| Crystal | Case | Theory | Remark | Result |
|---|---|---|---|---|
| Co diffusion in bulk hcp Ru | - | PBEsol | the same calculation in r2SCAN missed its lab check | activation energy including any defect formation 5.19 eV |
| Co diffusion along the Σ = 5 symmetrical [001] tilt boundary on the (310) plane in body-centred cubic Nb | - | RPBE | the same calculation in r2SCAN missed its lab check; metastable, as the host can rebuild around the defect | activation energy including any defect formation (along [001]) 0.09 eV; activation energy including any defect formation (along [1-30]) 0.09 eV; activation energy in the easiest direction minus the bulk's -1.98 eV; activation energy in the easiest direction minus the bulk's, plus the segregation energy -2.21 eV |
| Mn diffusion along the Σ27 (115)[1-10] symmetric tilt grain boundary in fcc Cu | - | RPBE | the same calculation in r2SCAN missed its lab check | activation energy including any defect formation (along [1-10]) 1.36 eV; activation energy including any defect formation (along [55-2]) 1.56 eV |
| boundary diffusion of Zn in fcc Ir along the Σ11 (113)[1-10] symmetric tilt boundary | - | PBEsol | the same calculation in r2SCAN missed its lab check | activation energy including any defect formation (along [1-10]) 2.90 eV; activation energy including any defect formation (along [33-2]) 4.08 eV; activation energy in the easiest direction minus the bulk's -1.53 eV; activation energy in the easiest direction minus the bulk's, plus the segregation energy -1.79 eV |
| B diffusion along the Σ19 (116)[1-10] symmetric tilt grain boundary in bcc W | - | RPBE | the same calculation in r2SCAN missed its lab check; may depend on the cell's width | activation energy including any defect formation (along [33-1]) 3.46 eV; activation energy in the easiest direction minus the bulk's -0.17 eV; activation energy in the easiest direction minus the bulk's, plus the segregation energy -3.91 eV |
| boundary diffusion of Ge in fcc Rh along the Σ11 (113)[1-10] symmetric tilt boundary | - | RPBE | the same calculation in r2SCAN missed its lab check | activation energy including any defect formation (along [1-10]) 2.21 eV; activation energy including any defect formation (along [33-2]) 2.69 eV; activation energy in the easiest direction minus the bulk's -0.65 eV; activation energy in the easiest direction minus the bulk's, plus the segregation energy -0.93 eV |
| H diffusion along the Σ11 (332)[1-10] symmetric tilt grain boundary in bcc Mo | - | r2SCAN | this method missed its lab check | activation energy including any defect formation (along [1-10]) 0.77 eV; activation energy including any defect formation (along [11-3]) 0.28 eV; activation energy in the easiest direction minus the bulk's 0.10 eV; activation energy in the easiest direction minus the bulk's, plus the segregation energy -0.72 eV |
| Ta self-diffusion along the Σ7 (321)[-111] symmetric tilt grain boundary in bcc Ta | - | PBEsol | the same calculation in r2SCAN missed its lab check | activation energy including any defect formation (along [1-45]) 2.58 eV |
| C diffusion along the coincidence interface of Rh(111) with N-terminated wurtzite AlN(000-1) | 4:3 heterointerface supercell, azimuthal angle 30°, misfit strain of -0.1% and -0.1% accommodated in AlN | PBEsol | the same calculation in r2SCAN missed its lab check; an idealized interface | activation energy including any defect formation (along [-101]) 1.40 eV; activation energy including any defect formation (along [1-21]) 1.40 eV; activation energy in the easiest direction minus the bulk's -0.42 eV; activation energy in the easiest direction minus the bulk's, plus the segregation energy -0.69 eV |
| boundary diffusion of Ti in fcc Al along the Σ11 (332)[1-10] symmetric tilt boundary | - | PBEsol | the same calculation in r2SCAN missed its lab check | activation energy including any defect formation (along [1-10]) 1.39 eV; activation energy including any defect formation (along [11-3]) 2.07 eV |
| O diffusion along the coincidence interface of Mo(110) with Ru(0001) | 15:16 surface unit cells, twist angle 24.7°, in-plane strain in Ru of 3% and 0.9% | RPBE | the same calculation in r2SCAN missed its lab check; an idealized interface | activation energy including any defect formation (along [-111]) 0.79 eV; activation energy including any defect formation (along [1-12]) 0.79 eV |
| In interface diffusion at the Rh(111) ∥ α-quartz SiO2(0001) CSL interface (O-terminated) | 13:4 heterointerface supercell, azimuthal angle 13.9°, misfit strain of -1.5% and -1.5% accommodated in SiO2 | r2SCAN | this method missed its lab check; an idealized interface; metastable, as the host can rebuild around the defect; may depend on the cell's width | activation energy including any defect formation (along [-101]) 2.34 eV; activation energy including any defect formation (along [1-21]) 2.34 eV; activation energy in the easiest direction minus the bulk's -1.09 eV; activation energy in the easiest direction minus the bulk's, plus the segregation energy -2.23 eV |